Simulation summary

chalcopyrite magnesium germanium diarsenide was studied in HSEsol, where its theoretical least direct gap equals 1.57 eV, its theoretical band gap with spin-orbit coupling equals 1.51 eV, its density equals 4.24 g/cm³ and its energy above competing phases equals 12 meV/atom.
Co$_4$Fe$_3$Ge$_2$ in #164 was studied in r²SCAN, from the Fermi surface, where its mean plasma frequency equals 5.57 eV.